{"compound": "non-crystalline InGaZnO₄", "system": "O atom (bonded to 3 In and 1 Zn; 2.75 Å from the defect) at an O vacancy (charge 0; the missing O was bonded to 2 In and 2 Zn; nearest metals In at 1.7 Å, Zn at 1.8 Å, In at 2.4 Å, Ga at 3.0 Å and Zn at 3.5 Å)", "method": "r²SCAN", "remark": "not checked against measurements; a learned potential made the glass; includes a lasting rearrangement of the glass; with the core hole its sign may differ", "initial-state O 1s binding-energy shift (relative to its element's mean in the defect-free film) [eV]": -0.30, "initial-state O 1s binding-energy shift (relative to the same atom without the defect) [eV]": -0.13}